- amorphous oxide with a metal composition of In:Ga:Zn = 2:3:1, Ga atom (bonded to 4 O; 3.93 Å from the defect) at an O vacancy holding one H (charge -1; as H on metal; the missing O was bonded to 2 In and 2 Ga; nearest metals In at 1.6 Å, In at 2.1 Å, Ga at 2.2 Å, Ga at 2.3 Å and Zn at 3.4 Å): HSE06 on r²SCAN geometries (remark: such values missed their lab check; a learned potential made the glass; metals trap two of the electrons, and in HSE06 such forms are almost never as stable as charge +1) C_Q (e²qQ/h) of ⁷¹Ga 21.8 MHz
- a-GaZnO (Ga:Zn = 2:1), Ga atom (bonded to 4 O; 2.54 Å from the defect) at an O vacancy (charge +2; the missing O was bonded to 2 Ga and 1 Zn; nearest metals Ga at 2.1 Å, Zn at 2.1 Å, Ga at 2.5 Å, Zn at 2.8 Å and Ga at 3.1 Å): LAK on r²SCAN geometries (remark: such values missed their lab check; a learned potential made the glass; includes a lasting rearrangement of the glass) C_Q (e²qQ/h) of ⁷¹Ga 22.5 MHz